Task: estimate the DFT-r2SCAN result for HfCu$_{12}$ (space group I4/mmm).
Answer: mean Bader charge (Hf) 1.77 e and mean Bader charge (Cu) -0.15 e

Q: What does DFT-r2SCAN give for K$_6$TeO$_6$ (space group R$\bar{3}$)?
A: The mean Bader charge (K) is 0.81 e, the mean Bader charge (Te) is 3.27 e and the mean Bader charge (O) is -1.36 e.

Task: estimate the r2SCAN+rVV10 result for Rb$_3$U$_3$SnSe$_8$ (space group R$\bar{3}$m).
Answer: mean Bader charge (Rb) 0.80 e, mean Bader charge (U) 1.93 e, mean Bader charge (Sn) 0.93 e and mean Bader charge (Se) -1.14 e

Q: What does r2SCAN+U give for CuNi$_2$Mn$_3$(PO$_4$)$_6$ (space group P1)?
A: The mean Bader charge (Cu) is 1.42 e, the mean Bader charge (Ni) is 1.46 e, the mean Bader charge (Mn) is 2.14 e, the mean Bader charge (P) is 3.90 e and the mean Bader charge (O) is -1.42 e.

Task: estimate the DFT-r2SCAN result for CmZnSbO (space group P4/nmm).
Answer: mean Bader charge (Cm) 1.95 e, mean Bader charge (Zn) 0.35 e, mean Bader charge (Sb) -0.96 e and mean Bader charge (O) -1.35 e

Q: What does r2SCAN+rVV10 give for Tl2S3 (space group Cmc21)?
A: The mean Bader charge (Tl) is 0.60 e and the mean Bader charge (S) is -0.40 e.

Q: What does DFT-r2SCAN give for Ba$_4$Cr$_2$NbS$_9$ (space group P321)?
A: The mean Bader charge (Ba) is 1.50 e, the mean Bader charge (Cr) is 1.39 e, the mean Bader charge (Nb) is 1.84 e and the mean Bader charge (S) is -1.18 e.

Task: estimate the DFT-r2SCAN result for ZnTaO$_3$ (space group P$\bar{1}$).
Answer: mean Bader charge (Zn) 0.69 e, mean Bader charge (Ta) 3.04 e and mean Bader charge (O) -1.25 e